First-principles data

Crystal  Space group  System  experiment  Functional  Remark  Result
orthorhombic tungsten molybdenum oxide W$_2$MoO$_9$  No. 65  -4.5% (010) biaxial strain  -  PBEsol  doubtful: the gap is so narrow that the bands may be inverted  hole mass (harmonic mean over directions) 1.805 m_e
cubic zirconium tin carbide ZrSn$_3$C$_4$  No. 215  under uniaxial strain of +1.5% in the [001] direction, other dimensions fixed  -  PBEsol  doubtful  hole mass (harmonic mean over directions) 0.713 m_e
orthorhombic barium lead hafnium oxide BaPbHf$_2$O$_6$  No. 25  -  -  RPBE  doubtful  hole mass (harmonic mean over directions) 1.614 m_e
Zn4AlVO8  P2/m  -  -  PBE  -  hole mass (harmonic mean over directions) 0.737 m_e
rhombohedral TiSiC$_2$  No. 160  same cell size and shape as ZrSiC$_2$  -  r2SCAN  -  hole mass (harmonic mean over directions) 0.627 m_e
rhombohedral lead tin iodide PbSnI$_6$  No. 146  under uniaxial strain of -2.4% in the [11$\bar{2}$0] direction, other dimensions fixed  -  PBEsol+D3  -  hole mass (harmonic mean over directions) 0.997 m_e
Hf3SnO8  P4/mmm  -  -  PBE  -  hole mass (harmonic mean over directions) 0.875 m_e
zinc-blende CdTe  No. 216  -  hole mass = 0.72 m_e  GLLB-SC  -  hole mass (harmonic mean over directions) 0.198 m_e
cubic lanthanum bismuth aluminum oxide La$_2$BiAlO$_6$  No. 225  -  -  r2SCAN  doubtful  hole mass (harmonic mean over directions) 1.460 m_e
Mg2Cd2SeTe3  C2  -  -  PBEsol  -  hole mass (harmonic mean over directions) 0.286 m_e
trigonal barium strontium tantalum oxide Ba$_3$SrTa$_2$O$_9$  No. 164  -  -  LDA  -  hole mass (harmonic mean over directions) 1.557 m_e
rhombohedral Al$_2$PAs  No. 160  -  -  PBEsol  -  hole mass (harmonic mean over directions) 0.277 m_e; shear modulus (Hill average) 42.50 GPa; Young's modulus (Hill average) 108.2 GPa; energy relative to the Cc structure 3.76 meV/atom